First-principles data

r²SCAN+rVV10 gives the reaction O-AlBr2* + H2O → O-AlBr(OH)* + HBr (co-reactant's ligand exchange; following O-H* + AlBr3 → O-AlBr2* + HBr; the grafted Al is bonded to one O and two OH of the surface) on hydroxylated (0001) surface of α-Al2O3 with a bridging OH density of 15.3 nm⁻² (1.37 nm² surface cell) (remark: this method missed its lab check on barriers; a lower path may exist; other bonds change too; the saddle may be that of another motion) a max(E_j − E_i) over all states i and later states j of the reaction path, including the desorbed state of 1.04 eV.